Computed values

Sc2Ti2O7 in #227 | LDA (remark: doubtful: it includes the strain energy of another functional's geometry) | energy of formation -3.61 eV/atom
Cs2NaCrF6 in Fm-3m | LDA+U | Poisson's ratio (Hill average) 0.282 | longitudinal speed of sound in a polycrystal 4.354 km/s | transverse speed of sound in a polycrystal 2.399 km/s | elastic Debye temperature 322.4 K
Hf2PdN in #63 | BLYP | calculated band gap 0.00 eV
ZrPtGe in #62 | r2SCAN | calculated band gap 0.00 eV